{"compound": "In₂AlSb₃", "space_group": "#59", "system": "(010)-oriented surface, slab thickness = 11.7 Å", "method": "HISS", "work function [eV]": 4.2}
{"compound": "Ca₄Pd₂N", "space_group": "#139", "system": "neutral N self-interstitial, 35-atom cell, chemical potentials of the pure elements", "method": "DFT (PBEsol)", "defect formation enthalpy ΔH_f [eV]": -0.2}
{"compound": "LaYPS", "space_group": "#160", "method": "rev-vdW-DF2", "density of electronic states g(E) within roughly 0.4 eV on either side of the Fermi level [states/eV per atom]": 0.340}
{"compound": "YNi4Sb2", "space_group": "P42/mnm", "system": "(001) surface, 10.0 Å film", "method": "hybrid DFT (HSE06)", "work function [eV]": 4.4}
{"compound": "InGa2N2As", "space_group": "Imm2", "system": "neutral As vacancy, 30-atom cell", "method": "DFT (r2SCAN)", "density of electronic states g(E) within roughly 0.4 eV on either side of the Fermi level [states/eV per atom]": 0.116}
{"compound": "K₅AuO₂Te", "space_group": "#123", "system": "neutral K vacancy (10-fold site), 36 atoms/cell", "method": "DFT (r2SCAN)", "mean radial shift ⟨Δr⟩ of the defect's first neighbours (negative if inward) [angstrom]": 0.103, "largest host-atom relaxation distance [angstrom]": 0.218}
{"compound": "Ca₄RhAg₃", "space_group": "#166", "system": "(10-10)-oriented surface, slab thickness = 5.8 Å", "method": "hybrid DFT (HSE06)", "remark": "doubtful: it includes the strain energy of another functional's geometry", "surface energy [J/m^2]": 0.7}
{"compound": "CaPt₇Bi₂P₂", "space_group": "#139", "system": "Cu incorporated on the Pt sublattice (12-fold site), on 1 of 14 sublattice sites", "method": "DFT (PBEsol)", "substitutional energy [eV]": 0.8}
{"compound": "BaZnSe₂", "space_group": "#84", "system": "(101)-oriented surface, slab thickness = 4.3 Å", "method": "PET-OMat-S (machine-learned potential)", "surface energy [J/m^2]": 0.3}
{"compound": "CaSc₄NiO₈", "space_group": "#160", "system": "neutral Ca vacancy, 56 atoms/cell", "method": "DFT (PBEsol)", "net spin magnetisation per cell [μ_B]": 6, "largest atomic spin magnetic moment [μ_B]": 1.503}
{"compound": "NiAgCu₂Al₆", "space_group": "#8", "system": "(010)-oriented surface, slab thickness = 8.2 Å", "method": "DFT (r2SCAN)", "surface energy [J/m^2]": 1.2}
{"compound": "YAgSe₂", "space_group": "#10", "method": "PET-OMat-S (machine-learned potential)", "Debye characteristic temperature from elastic data [K]": 214.0}
{"compound": "chalcopyrite CuInSe₂", "system": "Ru incorporated on the In sublattice, on 1 of 8 sublattice sites", "method": "hybrid DFT (HSE06)", "net spin magnetisation per cell [μ_B]": 1, "largest atomic spin magnetic moment [μ_B]": 0.934}
{"compound": "Al₂Se₃", "space_group": "#8", "method": "DFT (PBEsol)", "remark": "doubtful: it relaxed to a cell whose proportions differ from the given one's by over 8%", "hole conductivity effective mass (directional harmonic mean) [m_0]": 0.853}
{"compound": "Mg₂SiO₄", "space_group": "#36", "system": "Cd incorporated on the Si sublattice, on 1 of 10 sublattice sites", "method": "hybrid DFT (HSE06)", "calculated largest spacing between adjacent energy levels near the Fermi level [eV]": 5.634, "calculated HOMO-LUMO gap [eV]": 0.734, "observed": "undoped Mg2SiO4 (forsterite, Pnma): optical gap 7.5 eV (single crystal, onset of absorption, possibly excitonic, band gap may be higher, optical transmission)"}
{"compound": "CoSi", "space_group": "#12", "method": "BEEF-vdW", "formation energy [eV/atom]": -0.4, "observed": "CoSi (FeSi type, P213): formation enthalpy -24 kcal/mol"}
{"compound": "Co₃NiCu₂", "space_group": "#187", "system": "(11-20)-oriented surface, slab thickness = 3.7 Å", "method": "DFT (PBEsol)", "density of electronic states g(E) within roughly 0.2 eV on either side of the Fermi level [states/eV per atom]": 1.076, "largest atomic spin magnetic moment [μ_B]": 1.904}
{"compound": "UGa₃", "space_group": "#221", "system": "neutral U vacancy, 32 atoms/cell", "method": "DFT (PBEsol)", "mean radial shift ⟨Δr⟩ of the defect's first neighbours (negative if inward) [angstrom]": -0.126, "largest host-atom relaxation distance [angstrom]": 0.126}
{"compound": "Y₃Pt₂AuZn₃", "space_group": "#189", "system": "(10-10)-oriented surface, slab thickness = 6.3 Å", "method": "DFT (r2SCAN)", "work function [eV]": 3.3}
{"compound": "Ruddlesden–Popper Sr₃Ru₂O₇", "space_group": "#68", "system": "Sb incorporated on the Ru sublattice, on 1 of 8 sublattice sites", "method": "vdW-DF-cx", "density of electronic states g(E) within roughly 0.4 eV on either side of the Fermi level [states/eV per atom]": 0.451, "spin polarization ratio near the Fermi energy [%]": -18.52, "net spin magnetisation per cell [μ_B]": 10.15, "largest atomic spin magnetic moment [μ_B]": 1.022}
{"compound": "K2MnHgCl6", "space_group": "P-1", "system": "I substituting for Cl (site 2 of 3), 1 in 18", "method": "TASK", "remark": "not the ground state", "net spin magnetisation per cell [μ_B]": 15, "largest atomic spin magnetic moment [μ_B]": 4.603}
{"compound": "NbMoSSe₃", "space_group": "#25", "system": "P incorporated on the S sublattice, on 1 of 4 sublattice sites", "method": "HSE06+D3(BJ)", "density of electronic states g(E) within roughly 0.4 eV on either side of the Fermi level [states/eV per atom]": 0.318}
{"compound": "CaPtAl₄", "space_group": "#63", "system": "(110)-oriented surface, slab thickness = 8.1 Å", "method": "hybrid DFT (HSE06)", "calculated bandgap [eV]": 0.0}
{"compound": "FePd2Au", "space_group": "P4/mmm", "system": "(110) surface, 7.8 Å film", "method": "DFT (PBEsol)", "surface energy [J/m^2]": 1.8}
{"compound": "PbSnO3", "space_group": "C2/c", "system": "neutral O vacancy (site 2 of 3), 40-atom cell, from the pure elements", "method": "r²SCAN+rVV10", "defect formation enthalpy ΔH_f [eV]": 3.9}
{"compound": "NbW₃S₅Se₃", "space_group": "#156", "system": "neutral S vacancy (site 2 of 5), 36 atoms/cell", "method": "rev-vdW-DF2", "density of electronic states g(E) within roughly 0.4 eV on either side of the Fermi level [states/eV per atom]": 0.252}
{"compound": "Pb₃ZnSSe₃", "space_group": "#38", "method": "DFT-LDA", "remark": "doubtful: the gap is so narrow that the bands may be inverted", "electron band mass [m_0]": 0.14}
{"compound": "Zr₃Ti₃CoSeS", "space_group": "#174", "method": "DFT (r2SCAN)", "formation energy [eV/atom]": -0.9}
{"compound": "U₂N₂Te", "space_group": "#139", "system": "C incorporated on the N sublattice, on 1 of 10 sublattice sites", "method": "DFT (r2SCAN)", "density of electronic states g(E) within roughly 0.4 eV on either side of the Fermi level [states/eV per atom]": 0.738, "spin polarization ratio near the Fermi energy [%]": 99.34, "net spin magnetisation per cell [μ_B]": 19, "largest atomic spin magnetic moment [μ_B]": 1.931}
{"compound": "ordered CdSe₀.₅Te₀.₅", "space_group": "#31", "system": "(100)-oriented surface, slab thickness = 8.9 Å", "method": "SevenNet-0 (machine-learned potential)", "surface energy [J/m^2]": 0.2}
{"compound": "Hf3TiC2N2", "space_group": "P4/mmm", "method": "hybrid DFT (HSE06)", "density of electronic states g(E) within roughly 0.4 eV on either side of the Fermi level [states/eV per atom]": 0.223}
{"compound": "PdCu₃", "space_group": "#139", "system": "(100)-oriented surface, slab thickness = 7.4 Å", "method": "DFT (PBEsol)", "work function [eV]": 4.8}